First-principles data

Task: estimate the r²SCAN+rVV10 result for the (11-20) surface plane of trigonal CrMgRbBr6 [P312, trigonal] (6.6 Å film).
Answer: IP 7.0 eV

Q: What does hybrid DFT (HSE06) give for the (11-20) surface plane of trigonal MnLiKCl6 [P312, trigonal] (9.3 Å film) (remark: doubtful: the cell's symmetry or starting geometry may have kept it from a lower structure)?
A: The IP is 7.7 eV.

Task: estimate the r²SCAN+D3(BJ)-ATM result for a sheet of MgMoO4 [C2/c] (2 layers).
Answer: IP 8.4 eV

Task: estimate the DFT (r2SCAN) result for the (11-20) surface plane of rhombohedral ordered Mg0.25Zn0.75Se0.75Te0.25 [R3m, rhombohedral] (6.2 Å film).
Answer: IP 5.8 eV

Task: estimate the MS1 result for the (10-10) surface of RbKNaSb [P-3m1] (9.7 Å film).
Answer: IP 2.4 eV

Q: What does hybrid DFT (HSE06) give for the (11-20) surface plane of rhombohedral ordered CdS0.75Te0.25 [R3m, rhombohedral] (10.6 Å film)?
A: The IP is 5.9 eV.

Q: What does HISS give for the (010) surface of Cd2HgTe3 [Cc] (20.7 Å film)?
A: The IP is 5.8 eV.

Q: What does r²SCAN+D3(BJ) give for a free-standing 2D crystal of rhombohedral Tl2SrO2 [R-3m, rhombohedral] (1 layer)?
A: The IP is 5.3 eV.

Task: estimate the MS-PBEl result for the (100) surface plane of tetragonal ordered GaAs0.6Sb0.4 [I-4m2, tetragonal] (6.2 Å film).
Answer: IP 4.7 eV

Q: What does optB86b-vdW give for the (010) surface of MgCdZnTe3 [Imm2] (11.2 Å film)?
A: The IP is 5.5 eV.

Task: estimate the DFT (r2SCAN) result for a free-standing 2D crystal of trigonal Sn2ZrSe6 [P-31m, trigonal] (1 layer).
Answer: IP 6.4 eV

Q: What does HISS give for the (110) surface plane of monoclinic HgRbF2Br [P2_1/m, monoclinic] (7.8 Å film)?
A: The IP is 8.2 eV.

Q: What does DFT (r2SCAN) give for S(Se) (site 1 of 3) in a sheet of ordered WSe1.5Te0.5 (5.56% S) (remark: doubtful)?
A: The IP is 5.3 eV.

Task: estimate the mBEEF result for the (010) surface plane of monoclinic HgAg2GeS3Te [Cm, monoclinic] (12.0 Å film).
Answer: IP 6.1 eV

Q: What does DFT (r2SCAN) give for the (001) surface of Ca3VN3 [Cmcm] (5.0 Å film)?
A: The IP is 3.0 eV.

Task: estimate the hybrid DFT (HSE06) result for the (001) surface plane of tetragonal thallium metaperiodate (TlIO4) [I4_1/a, tetragonal] (12.6 Å film).
Answer: IP 8.3 eV

Q: What does r²SCAN+D3(BJ)-ATM give for the (110) surface plane of tetragonal calcium silicon nitride (CaSiN2) [I-42d, tetragonal] (3.7 Å film)?
A: The IP is 4.4 eV.

Task: estimate the HISS result for the (010) surface plane of monoclinic ordered GaP0.2As0.4Sb0.4 [Cm, monoclinic] (6.1 Å film).
Answer: IP 5.5 eV

Q: What does DFT (LDA) give for the (100) surface plane of tetragonal NiRb2Cl5 [I4mm, tetragonal] (17.6 Å film)?
A: The IP is 6.3 eV.

Q: What does DFT (PBEsol) give for the (010) surface of PbCd3S4 [Cm] (4.2 Å film) (remark: doubtful: this method may have relaxed the cell to another structure than the given one)?
A: The IP is 5.6 eV.

Q: What does DFT (PBEsol) give for the (11-20) surface plane of wurtzite cadmium monoxide (5.4 Å film)?
A: The IP is 5.8 eV.

Q: What does DFT (r2SCAN) give for a (11-20)-cut slab of Y2CF2 (about 7 Å thick (on the ordered crystal's own axes), with Bi for the outermost Y)?
A: The IP is 3.8 eV.

Task: estimate the DFT (r2SCAN) result for the (010) surface of LiFeAl2O6 [C2/m] (4.2 Å film) (remark: not the ground state).
Answer: IP 6.3 eV

Q: What does DFT (PBEsol) give for the (111) surface plane of cubic radium difluoride (RaF2) [Fm-3m, cubic] (11.0 Å film)?
A: The IP is 7.0 eV.

Task: estimate the DFT (PBEsol) result for the (100) surface of orthorhombic BeSiN2 [Pna21] (12.4 Å film).
Answer: IP 5.8 eV

Q: What does DFT (LDA) give for a free-standing 2D crystal of monoclinic HgPb2O2Cl2 [C2/m, monoclinic] (1 layer)?
A: The IP is 6.1 eV.

Q: What does hybrid DFT (HSE06) give for the (110) surface plane of orthorhombic zirconium(IV) oxide (ZrO2) [Pca2_1, orthorhombic] (3.6 Å film)?
A: The IP is 6.8 eV.

Task: estimate the optPBE-vdW result for the (110) surface plane of orthorhombic La2OSe2 [Cmc2_1, orthorhombic] (16.1 Å film).
Answer: IP 5.1 eV

Q: What does DFT (r2SCAN) give for the (111) surface plane of cubic rubidium hexaiodopalladate(IV) (19.1 Å film)?
A: The IP is 5.7 eV.

Task: estimate the r²SCAN+D3(BJ) result for the (100) surface of KLi2F3 [I4/mmm] (7.5 Å film).
Answer: IP 7.6 eV

Task: estimate the DFT (r2SCAN) result for the (010) surface plane of monoclinic wolframite-type cupric tungstate (5.5 Å film) (remark: not the ground state).
Answer: IP 7.0 eV

Task: estimate the PBEsol+D3 result for the (100) surface of Cs2SnCl3Br [I4mm] (11.0 Å film).
Answer: IP 4.6 eV